Calculated properties

With r²SCAN+rVV10 with HSE06 band edges, we obtain for a hexagonal MoTe2(0001)/orthorhombic SrV2O6(100) junction a valence offset (film less substrate) of 3.24 eV and a conduction offset (film less substrate) of 0.24 eV.
Calculations on a cubic GaP(110)/tetragonal PbTiO3(100) junction with r²SCAN+rVV10 with HSE06 band edges yield a valence offset (film less substrate) of 1.12 eV and a conduction offset (film less substrate) of 0.48 eV.
With r²SCAN+rVV10 with HSE06 band edges, we obtain for a cubic La2O3(110)/orthorhombic InI(001) junction a valence offset (film less substrate) of -2.37 eV and a conduction offset (film less substrate) of 1.13 eV.
With r²SCAN+rVV10 with HSE06 band edges, we obtain for a cubic ZnSe(110)/SiO2(100) [P41212] junction a valence offset (film less substrate) of 2.32 eV and a conduction offset (film less substrate) of -2.89 eV.
Calculations on a cubic ZnFe2O4(110)/cubic HfO2(110) junction with r²SCAN+rVV10 with HSE06 band edges yield a valence offset (film less substrate) of 0.14 eV and a conduction offset (film less substrate) of -2.41 eV.
With r²SCAN+rVV10 with HSE06 band edges, we obtain for Pnma SrCaSi(001) on Pnma YCuS2(101) a valence offset (film less substrate) of 2.02 eV and a conduction offset (film less substrate) of 0.21 eV.
With r²SCAN+rVV10 with HSE06 band edges, we obtain for P21/c ZnAs2(100) on R-3 BiI3(01-12) a valence offset (film less substrate) of 1.68 eV.
Calculations on a cubic AlSb(100)/cubic ZnTe(100) junction, fit 2 with r²SCAN+rVV10 yield a valence offset (film less substrate) of 0.03 eV.